MgSr2O2I2 in C2/m, #12, ε_biax = +2% in the (001) plane | HSE06 | theoretical bandgap energy 4.50 eV